First-principles data

[PBEsol+D3(BJ)] BaCaAsF (P4/nmm), (101) surface, 8.4 Å film (remark: doubtful: the cells may differ in a second way, such as a distortion that only some of them made, so their differences needn't come from the stated change): ionisation energy = 3.44 eV